Relaxed structures from a DFT study of the etch step Br(g) → Br (on its neighbour Si), with the surface's Si-Si parted (the first reaction of Br• near the Si-Si chain bond of (*Si)(*SiF)2SiF) on Si(110), with one F on each top Si atom

They can include metastable forms and reference structures, such as a clean host or a free molecule. Learned potentials proposed many of the starting structures, and made any amorphous part.

A slab (BrF12H12Si60, net moment 1 μB), relaxed in r2SCAN+rVV10 with the first 24 atoms held:
85
Lattice="11.531 0 0 0 10.8715 0 0 0 25" pbc="T T F"
H 0 0.874 6
H 3.844 0.874 6
H 7.687 0.874 6
H 1.922 3.203 6
H 5.766 3.203 6
H 9.609 3.203 6
H 0 6.309 6
H 3.844 6.309 6
H 7.687 6.309 6
H 1.922 8.639 6
H 5.766 8.639 6
H 9.609 8.639 6
Si 0 0 7.214
Si 3.844 0 7.214
Si 7.687 0 7.214
Si 1.922 4.077 7.214
Si 5.766 4.077 7.214
Si 9.609 4.077 7.214
Si 0 5.436 7.214
Si 3.844 5.436 7.214
Si 7.687 5.436 7.214
Si 1.922 9.513 7.214
Si 5.766 9.513 7.214
Si 9.609 9.513 7.214
Si 0 1.355 9.127
Si 3.841 1.356 9.134
Si 7.691 1.356 9.134
Si 1.921 2.717 9.128
Si 5.765 2.71 9.115
Si 9.61 2.717 9.128
Si 0 6.793 9.13
Si 3.843 6.8 9.126
Si 7.688 6.8 9.126
Si 1.92 8.155 9.134
Si 5.766 8.156 9.124
Si 9.611 8.155 9.134
Si 1.928 4.086 11.04
Si 5.765 4.086 11.017
Si 9.603 4.086 11.04
Si 3.844 5.44 11.042
Si 7.686 5.44 11.042
Si 5.766 9.518 11.039
Si 0 10.862 11.042
Si 0 5.435 11.053
Si 1.919 9.5 11.067
Si 9.612 9.5 11.067
Si 3.838 10.863 11.054
Si 7.693 10.863 11.054
Si 0 1.396 12.921
Si 5.765 2.663 12.853
Si 5.766 8.156 12.948
Si 3.843 1.342 12.987
Si 7.688 1.342 12.987
Si 1.936 2.73 12.955
Si 9.595 2.73 12.955
Si 0 6.777 12.986
Si 3.856 6.777 12.972
Si 7.676 6.777 12.972
Si 1.926 8.146 13.002
Si 9.606 8.146 13.002
Si 0 0.064 14.836
Si 1.944 4.061 14.895
Si 9.588 4.061 14.895
Si 0 5.394 14.904
Si 5.766 9.487 14.889
Si 1.889 9.557 14.908
Si 9.642 9.557 14.908
Si 3.851 10.847 14.924
Si 7.68 10.847 14.924
Si 3.765 5.547 14.988
Si 7.766 5.547 14.988
F 5.766 3.006 15.719
Si 5.766 4.609 15.83
F 0 1.011 16.131
F 3.393 6.677 16.074
F 8.138 6.677 16.074
F 5.766 8.467 16.133
F 3.869 0.905 16.229
F 7.662 0.905 16.229
F 1.967 3.096 16.176
F 9.564 3.097 16.176
F 0 6.34 16.198
F 1.754 8.728 16.269
F 9.777 8.728 16.269
Br 5.766 5.096 17.974

A slab (BrF12H12Si60, net moment 1 μB), relaxed in r2SCAN+rVV10 with the first 24 atoms held:
85
Lattice="11.531 0 0 0 10.8715 0 0 0 25" pbc="T T F"
H 0 0.874 6
H 3.844 0.874 6
H 7.687 0.874 6
H 1.922 3.203 6
H 5.766 3.203 6
H 9.609 3.203 6
H 0 6.309 6
H 3.844 6.309 6
H 7.687 6.309 6
H 1.922 8.639 6
H 5.766 8.639 6
H 9.609 8.639 6
Si 0 0 7.214
Si 3.844 0 7.214
Si 7.687 0 7.214
Si 1.922 4.077 7.214
Si 5.766 4.077 7.214
Si 9.609 4.077 7.214
Si 0 5.436 7.214
Si 3.844 5.436 7.214
Si 7.687 5.436 7.214
Si 1.922 9.513 7.214
Si 5.766 9.513 7.214
Si 9.609 9.513 7.214
Si 3.84 1.354 9.139
Si 7.688 1.354 9.128
Si 11.528 1.355 9.127
Si 1.92 2.716 9.13
Si 5.764 2.708 9.121
Si 9.607 2.713 9.124
Si 0.001 6.796 9.13
Si 3.846 6.799 9.124
Si 7.689 6.805 9.12
Si 1.925 8.157 9.127
Si 5.764 8.158 9.128
Si 9.613 8.159 9.139
Si 1.929 4.086 11.042
Si 5.77 4.079 11.024
Si 9.602 4.078 11.036
Si 3.851 5.435 11.037
Si 7.683 5.434 11.023
Si 11.524 5.426 11.042
Si 1.925 9.52 11.045
Si 5.761 9.521 11.045
Si 7.69 10.863 11.045
Si 11.529 10.865 11.044
Si 3.846 0.014 11.081
Si 9.606 9.499 11.08
Si 0.027 1.384 12.935
Si 1.895 8.128 12.935
Si 7.696 1.346 12.963
Si 3.88 1.373 13.023
Si 1.953 2.739 12.965
Si 9.614 2.716 12.951
Si 5.815 2.759 12.956
Si 3.839 6.796 12.951
Si 7.638 6.754 12.954
Si 11.499 6.773 12.965
Si 9.572 8.14 13.022
Si 5.756 8.167 12.963
Si 0.025 0.027 14.841
Si 1.895 9.485 14.841
Si 7.68 0.003 14.908
Si 9.614 4.036 14.898
Si 1.933 4.096 14.895
Si 11.519 5.417 14.895
Si 3.838 5.477 14.899
Si 5.771 9.509 14.908
Si 9.633 9.569 14.927
Si 3.817 10.814 14.928
Si 5.665 4.006 15.01
Si 7.785 5.504 15.003
F 5.238 2.662 15.803
F 8.199 6.844 15.807
F 0.067 0.959 16.146
F 1.854 8.553 16.145
F 7.653 0.988 16.176
F 1.967 3.146 16.185
F 9.649 3.06 16.168
F 11.484 6.366 16.186
F 3.803 6.453 16.168
F 5.798 8.526 16.177
F 3.668 0.707 16.325
F 9.78 8.8 16.323
Br 6.726 4.744 17.14

A slab (BrF12H12Si60, net moment 1 μB), relaxed in r2SCAN+rVV10 with the first 24 atoms held:
85
Lattice="11.531 0 0 0 10.8715 0 0 0 25" pbc="T T F"
H 0 0.874 6
H 3.844 0.874 6
H 7.687 0.874 6
H 1.922 3.203 6
H 5.766 3.203 6
H 9.609 3.203 6
H 0 6.309 6
H 3.844 6.309 6
H 7.687 6.309 6
H 1.922 8.639 6
H 5.766 8.639 6
H 9.609 8.639 6
Si 0 0 7.214
Si 3.844 0 7.214
Si 7.687 0 7.214
Si 1.922 4.077 7.214
Si 5.766 4.077 7.214
Si 9.609 4.077 7.214
Si 0 5.436 7.214
Si 3.844 5.436 7.214
Si 7.687 5.436 7.214
Si 1.922 9.513 7.214
Si 5.766 9.513 7.214
Si 9.609 9.513 7.214
Si 0.002 1.358 9.134
Si 3.842 1.357 9.134
Si 7.687 1.357 9.124
Si 1.922 2.719 9.131
Si 5.765 2.713 9.126
Si 9.609 2.713 9.126
Si 0.001 6.796 9.128
Si 3.842 6.796 9.128
Si 7.687 6.804 9.115
Si 1.922 8.158 9.127
Si 5.762 8.157 9.134
Si 9.613 8.157 9.134
Si 5.766 4.073 11.041
Si 9.609 4.072 11.042
Si 3.849 5.427 11.04
Si 7.687 5.424 11.016
Si 11.525 5.427 11.04
Si 1.922 9.522 11.042
Si 7.687 10.866 11.039
Si 0.003 0.012 11.068
Si 3.84 0.012 11.068
Si 1.922 4.077 11.053
Si 5.76 9.521 11.054
Si 9.615 9.521 11.053
Si 7.687 6.854 12.847
Si 7.687 1.356 12.949
Si 1.922 8.117 12.922
Si 3.847 1.367 13.003
Si 11.528 1.366 13.003
Si 1.922 2.736 12.987
Si 5.777 2.735 12.971
Si 9.597 2.735 12.972
Si 3.857 6.782 12.955
Si 11.517 6.782 12.955
Si 5.763 8.171 12.988
Si 9.612 8.171 12.988
Si 1.922 9.449 14.836
Si 7.687 0.025 14.889
Si 1.922 4.119 14.905
Si 3.865 5.451 14.895
Si 11.51 5.451 14.895
Si 5.773 9.538 14.925
Si 9.601 9.538 14.924
Si 0.033 10.827 14.909
Si 3.811 10.827 14.909
Si 5.686 3.966 14.987
Si 9.689 3.966 14.988
F 7.687 6.507 15.709
Si 7.687 4.904 15.827
F 7.688 1.045 16.134
F 5.316 2.835 16.072
F 10.058 2.837 16.074
F 1.922 8.501 16.131
F 1.922 3.172 16.198
F 3.89 6.417 16.175
F 11.486 6.417 16.175
F 5.791 8.606 16.228
F 9.583 8.605 16.228
F 0.166 0.784 16.27
F 3.677 0.784 16.27
Br 7.688 4.423 17.972

A slab (BrF12H12Si60, net moment 1 μB), relaxed in r2SCAN+rVV10 with the first 24 atoms held:
85
Lattice="11.531 0 0 0 10.8715 0 0 0 25" pbc="T T F"
H 0 0.874 6
H 3.844 0.874 6
H 7.687 0.874 6
H 1.922 3.203 6
H 5.766 3.203 6
H 9.609 3.203 6
H 0 6.309 6
H 3.844 6.309 6
H 7.687 6.309 6
H 1.922 8.639 6
H 5.766 8.639 6
H 9.609 8.639 6
Si 0 0 7.214
Si 3.844 0 7.214
Si 7.687 0 7.214
Si 1.922 4.077 7.214
Si 5.766 4.077 7.214
Si 9.609 4.077 7.214
Si 0 5.436 7.214
Si 3.844 5.436 7.214
Si 7.687 5.436 7.214
Si 1.922 9.513 7.214
Si 5.766 9.513 7.214
Si 9.609 9.513 7.214
Si 0.005 1.367 9.118
Si 3.84 1.355 9.132
Si 7.69 1.358 9.13
Si 1.928 2.723 9.131
Si 5.764 2.713 9.125
Si 9.609 2.718 9.124
Si 0.004 6.791 9.132
Si 3.843 6.792 9.139
Si 7.683 6.8 9.12
Si 9.613 8.149 9.122
Si 1.921 8.155 9.14
Si 5.761 8.153 9.124
Si 0.004 0.009 11.028
Si 5.766 4.069 11.044
Si 9.598 4.093 11.028
Si 7.678 5.44 11.032
Si 5.762 9.521 11.033
Si 9.625 9.513 11.033
Si 3.831 10.858 11.048
Si 7.693 10.857 11.042
Si 1.934 4.084 11.051
Si 0.006 5.426 11.051
Si 3.853 5.439 11.07
Si 1.909 9.503 11.076
Si 11.512 1.408 12.912
Si 5.758 2.668 12.935
Si 9.576 2.735 12.936
Si 7.701 6.826 12.927
Si 9.65 8.137 12.936
Si 3.829 1.329 12.976
Si 7.692 1.322 12.977
Si 1.937 2.731 12.971
Si 0.025 6.747 12.992
Si 3.873 6.811 12.985
Si 1.917 8.157 13.021
Si 5.779 8.187 12.959
Si 11.472 0.07 14.817
Si 5.783 4.083 14.79
Si 7.662 5.474 14.834
Si 9.629 9.493 14.846
Si 1.956 4.022 14.945
Si 9.557 4.071 14.869
Si 11.521 5.366 14.926
Si 5.748 9.527 14.902
Si 1.833 9.592 14.919
Si 3.804 10.836 14.903
Si 7.705 10.814 14.901
Si 3.571 5.763 15.091
F 2.512 6.845 15.672
F 11.435 1.02 16.109
F 7.646 6.387 16.146
F 9.682 8.557 16.146
F 3.742 0.832 16.249
F 7.822 0.81 16.244
F 1.968 3.03 16.2
F 9.482 3.13 16.164
F 11.432 6.29 16.23
F 5.724 8.565 16.185
F 4.655 5.972 16.261
F 1.656 9.004 16.397
Br 5.758 3.041 16.732
